clean W(110), reaction [C6H5N]H* + Mo(NtBu)2(NMe2)2 → [C6H5N]Mo(NtBu)2(NMe2)* + HNMe2 (Mo(NtBu)2(NMe2)2 = bis(tert-butylimido)bis(dimethylamido)molybdenum) at a full inhibitor layer of aniline (bound by aniline → C6H6N* + ½ H2; 2.7 per nm²), less one molecule per cell,, 1.48 nm² cell, gas at 10 Pa | transition-state theory on rev-vdW-DF2//r2SCAN+rVV10 (remark: not checked against measurements; with estimated vibrations) | log₁₀ of the net reaction rate per surface site (s⁻¹) at 150 °C, side reactions ignored -2.6 | log₁₀ of the net reaction rate per surface site (s⁻¹) at 250 °C, side reactions ignored -3.4 | log₁₀ of the net reaction rate per surface site (s⁻¹) at 350 °C, side reactions ignored -3.9
bare Ru(0001), reaction C6H18NSi2* → CH2* + C5H16NSi2* at a full inhibitor layer of hexamethyldisilazane (bound by SiMe3(NHSiMe3) → Si2C6H18N* + ½ H2; 1.9 per nm²), 1.57 nm² cell | r2SCAN+rVV10 (remark: this method missed its lab check on layers' densities and losses; the products may lie far above their lowest places) | energy of reaction to the adsorbed products -0.32 eV
clean Cu(111), tris(acetylacetonato)ruthenium adsorbed, 1.48 nm² cell | r2SCAN+rVV10 (remark: a lower, reacted state exists) | minimum O(molecule)–Cu(surface) distance 2.13 angstrom | minimum C(molecule)–Cu(surface) distance 2.32 angstrom | adsorption-induced elongation of the molecule's longest-stretched Ru-O bond 4 % | net Bader charge of the adsorbed molecule -0.54 e
TiN(100) (clean surface), reaction MoO2Cl2 → MoO2Cl2* (between the inhibitors) at a full inhibitor layer of p-toluidine (bound by toluidine → C7H8N* + ½ H2; 5.6 per nm²), less one molecule per cell,, 1.78 nm² cell | r2SCAN+rVV10 (remark: not checked against measurements) | reaction energy with the products still adsorbed, referenced to the separated reactants -2.84 eV
hydrogen-terminated 4H-SiC(0001) surface with one H bonded to each topmost Si, reaction Si-H* + Mo(PhEt)2 → Si-Mo(PhEt)(PhEt·H)* (Mo(PhEt)2 = bis(ethylbenzene)molybdenum), 0.98 nm² cell | r2SCAN+rVV10 (remark: this method missed its lab check on barriers; a higher saddle may lie on the way; a lower path may exist; a structure isn't fully relaxed; crowded by its periodic images; on the hexagonally stacked one of this polytype's two terraces; other bonds change too) | ETS relative to the separated reactants 2.46 eV
methylated amorphous SiO2 (a model of SiOCH), with 2.8 Si-CH3 and 1.4 OH per nm², carrying the product of Mo(CO)6 → Mo(CO)5* + CO, reaction Mo(CO)5* + H2 → Mo(CO)4(H2)* + CO, 1.45 nm² cell, gas at 10 Pa | transition-state theory on optB88-vdW//r2SCAN+rVV10 (remark: not checked against measurements; one patch of a glass that a learned potential made; the ligand could probably leave far faster unaided; the slab may have a lower form) | log₁₀ of the net reaction rate per surface site (s⁻¹) at 150 °C, side reactions ignored -9.0 | log₁₀ of the net reaction rate per surface site (s⁻¹) at 250 °C, side reactions ignored -6.1 | log₁₀ of the net reaction rate per surface site (s⁻¹) at 350 °C, side reactions ignored -4.1 | log₁₀ of the net reaction rate per surface site (s⁻¹) at 450 °C, side reactions ignored -2.6
NH2/NH-terminated amorphous Si3N4 (4.3 NH2/nm², 4.3 NH/nm²), bis(ethylcyclopentadienyl)ruthenium adsorbed on a full inhibitor layer of pinacolborane (bound by HBpin + H* → BC6H12O2* + H2; 1.7 per nm²), less one molecule per cell,, 1.16 nm² cell, gas at 10 Pa | transition-state theory on optB88-vdW//r2SCAN+rVV10 (remark: not checked against measurements; one patch of a glass that a learned potential made; the slab has a lower form; with estimated vibrations) | common logarithm of the fraction of sites occupied by the intact molecule at equilibrium at 250 °C, disregarding reactions -0.9
amorphous HfO2 with 6.7 OH per nm², reaction Hf(NMe2)4 → HfC8H24N4(H)* (in which the surface's O-H bond parts, with what it took from the surface in brackets; Hf(NMe2)4 = tetrakis(dimethylamido)hafnium) at a full inhibitor layer of FC6H4NH2 (bound by FC6H4NH2 + OH* → C6H5NF* + H2O; 3.3 per nm²), less one molecule per cell,, 1.19 nm² cell | rev-vdW-DF2//r2SCAN+rVV10 (remark: not checked against measurements; from a constrained structure, not a true saddle; one patch of a glass that a learned potential made) | ETS relative to the separated reactants -0.96 eV